Simulation summary

MgRhSi (P-62m) by DFT (PBEsol) → density of states within about 0.2 eV of the Fermi level 0.346 states/eV per atom